DFT results

| formula | space group | system | method | remark | oxygen 1s core-electron binding energy minus its value at the same site in the defect-free lattice [eV] | O 1s core-level binding energy shift relative to the average over O sites in the perfect crystal [eV] |
|---|---|---|---|---|---|---|
| InGaZnO4 | P2/m | Sn on In's site next to Zn on Ga's site, Ga and Zn ordered in rows, charge 0, on the In site with 6 O at 2.17 to 2.23 Å, atom: O with 1 Zn at 2.07 Å, 1 Sn at 2.09 Å and 2 In at 2.21 Å, 2.1 Å from the defect | PBEsol ΔSCF on r2SCAN geometries | such values missed their lab check | 0.08 | -0.05 |